formula; case; functional; remark; effective correlation energy U [eV]
substitutional N on the O site in amorphous In-Zn-O (In:Zn = 1:2); O site originally coordinated by two Zn at 1.95 and 1.98 Å and two In at 2.17 and 2.28 Å; HSE06 (relaxed in HSE06); "a learned potential made the glass; not checked against measurements, and a related check on crystals missed; one site in one model"; 0.44